| Formula | Symmetry | Method | Formation energy referenced to the Pm-3m phases of TiPd₃ and TiNi₃ [meV/atom] |
|---|---|---|---|
| Ti2Ni5Pd | I4/mmm | r2SCAN meta-GGA | 36.66 |